Computed values

1. NaCu2NbS4 (Ama2): DFT (r2SCAN) Cu 3d electron count per atom (filled states) 9.6, normalized first moment of the occupied Cu 3d projected density of states about the VBM -2.12 eV, Nb 4d electron count per atom (filled states) 4.1, S 3p electron count per atom (filled states) 4.7, normalized first moment of the occupied S 3p projected density of states about the VBM -3.05 eV
2. OsBr4 (Pbca): r²SCAN+rVV10 Os 5d electron count per atom (filled states) 6.4, normalized first moment of the occupied Os 5d projected density of states about the VBM -3.17 eV, Br 4p electron count per atom (filled states) 5.2, normalized first moment of the occupied Br 4p projected density of states about the VBM -3.17 eV